According to HISS, C on O's site next to interstitial H in bixbyite In2O3 (space group Ia-3) (net spin 1 μB at charge 0 and 0 μB at charge -1) (remark: one charge is never the lowest (negative U); such values missed their lab check) has a Franck–Condon relaxation energy in charge state 0 after a vertical transition from charge state -1 of 1.00 eV, a S_HR in charge state 0, from the geometry of charge state -1 of 26, a 1D effective phonon energy ħΩ, charge 0, 0/-1 CCD of 34 meV, a Franck–Condon relaxation energy in charge state -1 after a vertical transition from charge state 0 of 1.19 eV, a S_HR in charge state -1, from the geometry of charge state 0 of 27 and a 1D effective phonon energy ħΩ, charge -1, 0/-1 CCD of 40 meV.